WSeTe in P-3m1, no. 164, C2/m-type order, 10% pairs of dissimilar atoms by DFT-LDA (remark: doubtful: it includes the strain energy of another functional's geometry) -> energy relative to the C2/m order with 65% unlike pairs 17.80 meV/atom